First-principles data

4H-silicon carbide, point defect Ta_Si, in its lowest form at each charge | hybrid DFT (HSE06) (remark: not checked against measurements) | minimum principal component of the elastic dipole tensor, charge state +1, Fermi level at the valence band maximum (positive for expansion) 4.0 eV | median eigenvalue of Pij for q = +1 and EF = Ev (positive = lattice expansion) 13.7 eV | maximum eigenvalue of the elastic dipole tensor Pij for q = +1 and EF = E_VBM (positive = expansive) 13.7 eV
hafnium oxide (space group Pca2₁, orthorhombic), (Mg_Hf + V_O) complex, in its lowest form at each charge | hybrid DFT (HSE06) (remark: not checked against measurements) | minimum principal component of the elastic dipole tensor, charge state -2, Fermi level at the valence band maximum (positive for expansion) -5.1 eV | median eigenvalue of Pij for q = -2 and EF = Ev (positive = lattice expansion) -1.9 eV | maximum eigenvalue of the elastic dipole tensor Pij for q = -2 and EF = E_VBM (positive = expansive) 4.2 eV